First-principles data

Calculations on an O atom (bonded to 3 Hf at 2.08 to 2.21 Å; 3.9 Å from the defect's centre; 2.8 Å into the amorphous HfO2 from the interface) at an O vacancy (charge 0; 1.5 Å into the amorphous HfO2 from the interface) in a stack of single-layer WSe2 with an amorphous HfO2 overlayer with HSE06 ΔSCF on HSE06+D3(BJ) geometries (remark: atoms' shifts narrowly missed their lab check; one small model of the interface) yield an O 1s core-level shift with respect to the mean binding energy in the interior of a-HfO2 without the defect of -0.70 eV.
Calculations on In substituting for Si (In_Si) in Ti5Si3 (space group #193) with optB86b-vdW on r²SCAN geometries (remark: not checked against measurements) yield a solution energy of In relative to bulk In and bulk Si of 2.28 eV.
Calculations on the gas-phase ligand exchange MoO2(acac)2 + BCl3 → MoO2(acac)Cl + BCl2OC(CH3)(CHC(CH3)(O)) (acac: acetylacetonate) with ωB97M-V//ωB97X-D3(BJ) yield an Eckart tunnelling factor κ at 100 °C for the highest TS of 1, an Eckart tunnelling factor κ at 200 °C for the highest TS of 1, an Eckart tunnelling factor κ at 300 °C for the highest TS of 1 and an Eckart tunnelling factor κ at 400 °C for the highest TS of 1.
With PBE0-D4//rev-vdW-DF2, we obtain for the sublimation In2(C7H16NO)2(tBu)4(s) → In2(C7H16NO)2(tBu)4(g) (C7H16NO has SMILES CC(C)(C)NCCC[O-]) (hypothetical molecular crystal isostructural with the Ga analogue, space group C2/c, 4 f.u. per primitive cell, ordered approximation to a disordered crystal) (remark: the same calculation in rev-vdW-DF2 missed its lab check on differences between like compounds) a static sublimation energy without vibrational contributions of 141.6 kJ/mol, a Δ_subH at 298 K (approximated by static Δ_subE − 2RT) of 136.6 kJ/mol and a DFT-D4 dispersion term in the electronic sublimation energy of 164.1 kJ/mol.
Calculations on V_Si near the polar-face nitrided SiO2–4H-SiC interface (3.2 Å into the 4H-SiC from interface 1, the Si face, (0001), of 4H-SiC against nitrided SiO2, at a site bonded to 4 C) with DFT-r2SCAN (remark: one site in one model; a metastable level in HSE06; the same calculation in HSE06 missed its lab check) yield a (-1/-2) charge transition level above the VBM of 4H-SiC of 1.71 eV.
Calculations on a layer of adsorbed C5H7O2 on a Pt(111) slab (1.69 nm² cell, acac: acetylacetonate) with optB88-vdW//rev-vdW-DF2 (remark: not checked against measurements) yield an E_f/adsorbate (mean) at 0.6 per nm², gas references CH4, H2O and H2 of 4.68 eV, an E_f/adsorbate (mean) at 1.2 per nm², gas references CH4, H2O and H2 of 4.68 eV, an E_f/adsorbate (mean) at 1.8 per nm², gas references CH4, H2O and H2 of 4.66 eV, an E_f/adsorbate (mean) at 2.4 per nm², gas references CH4, H2O and H2 of 4.68 eV, an E_f/adsorbate (mean) at 3.0 per nm², gas references CH4, H2O and H2 of 4.68 eV and an E_f/adsorbate (mean) at 3.5 per nm², gas references CH4, H2O and H2 of 4.94 eV.
With r²SCAN molecular dynamics, we obtain for one impact of a neutral 5 eV F atom on Si(100)-(2×1):Cl with one Cl per dimer Si atom (incident along the surface normal, on a trajectory passing 1.91 Å from the Si atom 1.2 Å below the top and 0.14 Å from the Si atom 2.5 Å below the top, substrate at 0 K, depth measured down from the topmost host atom, negative above it) (remark: the total energy wasn't well conserved; one trajectory, not a mean) a potential energy change at 50.4 fs of -2.31 eV, a potential energy change at 57.8 fs of -1.78 eV, a potential energy change at 68.1 fs of 2.20 eV, a potential energy change at 137.7 fs of 2.96 eV, a potential energy change at 179.2 fs of 1.41 eV and a potential energy change at 262.7 fs of 0.57 eV.
Calculations on the surface obtained from bare rutile SnO2(110) by removing 2.3 O per nm² and incorporating 2 F for every O lost (1.29 nm² slab cell) with r²SCAN+rVV10 (remark: sensitive to the slab's thickness) yield a modification-induced vacuum level shift, measured against the potential deep inside the slab of 0.83 eV.